At the vdW-DF2 level, cubic magnesium silicide shows a calculated lowest direct bandgap of 1.747 eV. Experiment gives it a smallest direct gap of 2.17 eV. At the LDA+SOC level, Sn2HfGeP4 [Cm] shows a calculated lowest direct bandgap of 0.637 eV. According to HSEsol, rorisite (CaFCl) [P4/nmm] has a calculated lowest direct bandgap of 7.167 eV. At the HSE03 level, AsPS4 [I-4] shows a calculated lowest direct bandgap of 1.575 eV. According to DFT-LDA, Ge3HfTi2O9 [P4mm] has a calculated lowest direct bandgap of 2.494 eV. At the SCAN level, Mg2AsF [R-3m] (under 10 GPa) shows a calculated lowest direct bandgap of 2.254 eV. At the HSE level, AlGa2SbAs2 [P3m1] shows a calculated lowest direct bandgap of 0.688 eV. According to HSE06@PBE, CaPbZr2O6 [P4/mmm] has a calculated lowest direct bandgap of 4.292 eV. According to RPBE, NaAgTaNbO6 [R3] has a calculated lowest direct bandgap of 2.834 eV. According to HSE, Cu4In3GaO8 [P2/m] ([100] axis strained uniaxially by +3%) has a calculated lowest direct bandgap of 1.932 eV. At the DFT-LDA level, Mo2SSe3 [P3m1] (+1% isotropic strain within the (0001) plane) shows a calculated lowest direct bandgap of 1.025 eV. At the PBEsol0 level, TiGeO4 [Cmmm] shows a calculated lowest direct bandgap of 3.553 eV. According to DFT-LDA, SnZr2SiO8 [P-42m] (under 7.5 GPa) has a calculated lowest direct bandgap of 2.853 eV. According to GW (G0W0 from PBEsol), Tl3AsS3 [R3m] (under 0.5 GPa) has a calculated lowest direct bandgap of 1.159 eV. According to HSE06@PBE, Ga5AlP3As3 [Pmm2] ([001] axis strained uniaxially by +2%) has a calculated lowest direct bandgap of 2.034 eV. According to HSE06@PBE, cubic cesium germanium chloride has a calculated lowest direct bandgap of 1.393 eV.